compound & functional & remark & result \\
\hline
Au(111) (Fm-3m)/ZnCr2O4(111) (Fd-3m), lattice match 3 & r2SCAN+rVV10 & this method failed a lab check: work of separation & W_sep 0.842 J m⁻² \\
I4/mmm TiGa3(112) on Fm-3m NdN(100) & r2SCAN+rVV10 & this method failed a lab check: work of separation & W_sep 1.76 J m⁻² \\
Fm-3m Al(111) on P63/mmc WS2(0001) & r2SCAN+rVV10 & this method failed a lab check: work of separation & W_sep 0.423 J m⁻² \\
OsSb2(010) (Pnnm)/CuInO2(01-12) (R-3m) & r2SCAN+rVV10 & - & W_sep 1.22 J m⁻²; shortest interatomic distance across the interface 2.38 angstrom; dipole-induced potential shift at the interface 0.393 eV \\
Im-3m Li(111) on P21/c MoO2(010) & r2SCAN+rVV10 & - & W_sep 3.14 J m⁻²; shortest interatomic distance across the interface 1.80 angstrom; CPD -3.20 eV \\
TiAl3(112) (I4/mmm)/AlP(110) (F-43m) & r2SCAN+rVV10 & this method failed a lab check: work of separation & W_sep 1.67 J m⁻² \\
Li(110) (Im-3m)/PdCu3(110) (Pm-3m) & r2SCAN+rVV10 & - & W_sep 2.47 J m⁻²; shortest interatomic distance across the interface 2.40 angstrom; CPD -1.11 eV \\
GeAsSe(001) (Pnna)/ZrGeO4(001) (I41/a) & r2SCAN+rVV10 & - & W_sep 0.422 J m⁻²; shortest interatomic distance across the interface 3.12 angstrom; dipole-induced potential shift at the interface -0.553 eV \\
Na2HgO2(001) (I4/mmm)/TiO2(100) (P42/mnm) & r2SCAN+rVV10 & - & W_sep 0.333 J m⁻²; shortest interatomic distance across the interface 2.40 angstrom; dipole-induced potential shift at the interface -1.72 eV \\
CaF2(111) (Fm-3m)/MoTe2(0001) (P63/mmc) & r2SCAN+rVV10 & - & W_sep 0.260 J m⁻²; shortest interatomic distance across the interface 3.19 angstrom; dipole-induced potential shift at the interface 0.0914 eV \\
Fddd TiGe2(010) on Im-3m Ta(110) & r2SCAN+rVV10 & - & W_sep 3.59 J m⁻²; shortest interatomic distance across the interface 2.54 angstrom; CPD -0.230 eV \\
Li(110) (Im-3m)/Y3Ge5(010) (Fdd2), lattice match 3 & r2SCAN+rVV10 & - & W_sep 1.59 J m⁻²; shortest interatomic distance across the interface 2.55 angstrom; CPD -0.798 eV \\